Simulation summary

(001) monoclinic HfTi$_4$C$_2$N$_3$ surface (C2/m), 9.7 Å thick
functional: GGA-PBEsol
computed energy gap: 0.0 eV

orthorhombic Mg$_2$SiO$_4$ (Cmc2$_1$), Ca substitutional on Mg (Ca$_\text{Mg}$) (4-fold site), on 1 of 12 sublattice sites
functional: vdW-DF3-opt1
remark: doubtful: it includes the strain energy of another functional's geometry
substitutional energy: -0.5 eV

orthorhombic PtPd$_4$Cu$_3$ (Pmma), neutral Pt on the Cu site (Pt$_\text{Cu}$) (site 1 of 3), periodic cell with 32 atoms
functional: BEEF-vdW
D(E) averaged from about 0.4 eV below to about 0.4 eV above E$_F$: 0.940 states/eV per atom

trigonal SnGeSeTe (P3m1), Cl substitutional on Se (Cl$_\text{Se}$) (site 2 of 3), on 1 of 9 sublattice sites
functional: SCAN
computed widest DOS gap near the Fermi level E$_F$: 0.442 eV
computed occupied-unoccupied gap: 0.000 eV